Calculations on diffusion of the Ni self-interstitial along the Σ5 (210)[001] symmetric tilt grain boundary in CsCl-type NiAl with RPBE (remark: not checked against measurements) yield a segregation energy referenced to the identical defect in bulk NiAl (negative values favor segregation) of -2.74 eV.